Calculated properties

1. Ta5Mo4 (I4/mmm), (100) surface, 14.5 Å film: HSE06 computed bandgap 0.0 eV